Calculated properties

crystal  symmetry  system  theory  remark  enthalpy with the C2/m phase taken as zero [meV per atom]
bismuth phosphide (BiP)  Pnma  under 0.5 GPa  r2SCAN meta-GGA  -  40.13
MoNbW  P3m1  under 16 GPa  SCAN+rVV10  doubtful: it includes the strain energy of another functional's geometry  -3.52